DFT-PBEsol gives monoclinic (P21/c) ZrO2 with Ca on 6.25% of the cation sites and compensating vacancies on 3.12% of the O sites (clamped to the polar phase's (001) plane at +2% biaxial strain, in its own lowest orientation, one quasi-random Zr30Ca2O62 cell) (remark: not checked against measurements; the polar phase is strongly distorted) an energy relative to the polar Pca21 film of -66.9 meV per formula unit.

PBEsol on r²SCAN geometries gives Mn migration by the vacancy mechanism in Os (space group P63/mmc) (on Os's site, paired with a vacancy of Os) a magnetic moment of Mn (at the transition state) of 0.94 μB.

LAK on r²SCAN geometries predicts that a Ga atom (neighbours O at 1.87, 1.88, 1.90 and 2.02 Å; nearest metal Zn at 2.83 Å; 1.85 Å from the defect) at an O vacancy with one H 3.7 Å away (charge 0; as H on metal; the missing O was bonded to 1 In and 2 Ga; the metals nearest to the vacant site are In at 1.7 Å, Ga at 1.8 Å, In at 2.7 Å, Ga at 2.8 Å and Ga at 3.2 Å) in amorphous indium gallium zinc oxide with an atomic ratio of In:Ga:Zn = 1:2:1 (remark: not checked against measurements; a learned potential made the glass; it may ionize in a larger cell; the isotropic part lacks core polarization; this form is never the stable one in HSE06) has an isotropic ⁶⁹Ga hyperfine coupling of 893 MHz, a principal ⁶⁹Ga hyperfine value (smallest in size) of 860 MHz, a principal ⁶⁹Ga hyperfine value (middle in size) of 862 MHz and a principal ⁶⁹Ga hyperfine value (largest in size) of 957 MHz.

G0W0@ωB97X-D3(BJ)//ωB97X-D3(BJ) predicts that gaseous Ta(CF3)F4 (name: tetrafluoro(trifluoromethyl)tantalum) (remark: not checked against measurements) has a binding energy of occupied level 1 (counted from the highest, with levels of like energy grouped) of 12.2 eV, a binding energy of occupied level 2 (counted from the highest, with levels of like energy grouped) of 15.7 eV, a binding energy of occupied level 3 (counted from the highest, with levels of like energy grouped) of 16.1 eV, a binding energy of occupied level 4 (counted from the highest, with levels of like energy grouped) of 16.5 eV, a binding energy of occupied level 5 (counted from the highest, with levels of like energy grouped) of 16.9 eV and a binding energy of occupied level 6 (counted from the highest, with levels of like energy grouped) of 17.3 eV.